DFT results

When a neutral native Li interstitial (Li<sub>i</sub>) in ordered Na<sub>0.5</sub>Li<sub>0.5</sub>NbO<sub>3</sub> (space group #146) (40-site supercell) is calculated with HSEsol, the theoretical largest energy gap near the Fermi level is 3.797 eV and the theoretical energy gap between occupied and unoccupied states is 0.000 eV.
When the neutral Se vacancy (VSe) (site 3 of 3) in MgZn<sub>5</sub>S<sub>3</sub>Se<sub>3</sub> (space group #156) (36-site supercell) is calculated with HSE06@PBE (remark: doubtful: the step to a band edge, which was taken from another method's bands, may not hold here), the theoretical largest energy gap near the Fermi level is 2.674 eV and the theoretical energy gap between occupied and unoccupied states is 2.674 eV.
When AgNO2 (space group Imm2) is calculated with HSE06, the theoretical largest energy gap near the Fermi level is 2.747 eV and the theoretical energy gap between occupied and unoccupied states is 2.747 eV.
When As on the Se site (AsSe) (next to 3 Bi) in MnBi<sub>2</sub>Se<sub>2</sub>Te<sub>2</sub> (space group #1) (on 1 of 8 sublattice sites) is calculated with LDA (remark: doubtful: the moment doesn't fit the electron count, so bands are partly filled on this k-mesh), the theoretical largest energy gap near the Fermi level is 0.281 eV and the theoretical energy gap between occupied and unoccupied states is 0.000 eV.
We ran PBE on a neutral I vacancy in CsGeBr2I (space group Pm) (30-atom cell) (remark: doubtful: the moment doesn't fit the electron count, so bands are partly filled on this k-mesh) and found that its theoretical largest energy gap near the Fermi level is 0.380 eV and its theoretical energy gap between occupied and unoccupied states is 0.000 eV.
We ran PBE0 on a neutral Ge-on-Si antisite in HfGeSi4N8 (space group I-4) (28-atom cell) and found that its theoretical largest energy gap near the Fermi level is 4.454 eV and its theoretical energy gap between occupied and unoccupied states is 4.454 eV.
We ran optB88-vdW+U on the neutral P vacancy (VP) in Si<sub>2</sub>P<sub>2</sub>O (space group #36) (30-site supercell) and found that its theoretical largest energy gap near the Fermi level is 0.828 eV and its theoretical energy gap between occupied and unoccupied states is 0.000 eV.
When the neutral Ba vacancy (VBa) in BaPt<sub>2</sub>S<sub>3</sub> (space group #92) (24-site supercell) is calculated with PBE, the theoretical largest energy gap near the Fermi level is 0.911 eV and the theoretical energy gap between occupied and unoccupied states is 0.000 eV.